Computed values

compound	symmetry	case	theory	ionization potential [eV]	measured
beta-gallium monoselenide	P63/mmc, No. 194	freestanding sheet, thickness of 2 layers	PBE+D3(BJ)	5.47	GaSe (phase not stated): ionisation energy 5.4 eV
rhombohedral lanthanum oxide fluoride	-	(0001)-oriented surface, slab thickness = 13.4 Å	GGA-PBEsol	5.64	-
wurtzite cadmium(II) telluride	-	(10-10)-oriented surface, slab thickness = 12.1 Å	revPBE	5.26	CdTe (F-43m): ionisation energy 5.7 eV
lanthanum yttriate	P-3m1, No. 164	(11-20)-oriented surface, slab thickness = 7.6 Å	GGA-PBEsol	4.13	-
arsenic	-	freestanding sheet, +2% in-plane biaxial strain	GGA-PBEsol	4.13	-
ZnMgO2	Cm, No. 8	(010)-oriented surface, slab thickness = 5.0 Å	LDA	5.92	-
aluminium antimonide	F-43m, No. 216	(110)-oriented surface, slab thickness = 13.1 Å	GGA-PBE	4.82	ionisation energy 5.22 eV (single crystal, (110) face, 2e+17 carriers per cm³, 300 K, p-type, photoemission threshold)
AlSc2N3	P-3m1, No. 164	(10-10)-oriented surface, slab thickness = 10.8 Å	GGA-PBE	3.95	-